Calculated properties

With LDA, we obtain for CaZn$_4$Te$_5$ (I$\bar{4}$m2) a direction-averaged hole mass m$_h$ (harmonic mean) of 0.539 mₑ.